DFT results

* clean Pt(111) surface, reaction Ru(EtCp)(dmpd) → Ru(EtCp)* + dmpd* (Ru(EtCp)(dmpd) = (2,4-dimethylpentadienyl)(ethylcyclopentadienyl)ruthenium), 1.07 nm² surface unit cell, gas-phase pressure of 10 Pa: transition-state theory on rev-vdW-DF2//r2SCAN+rVV10 (remark: this method missed its lab check on sticking probabilities; a higher saddle may lie on the way; crowded by its periodic images; its electronic state is in doubt; the adsorbed molecule has a nearly broken bond; the saddle may be that of another motion; with estimated vibrations) log10 of the rate constant of the reaction from the adsorbed state in s⁻¹ (250 °C) 1.1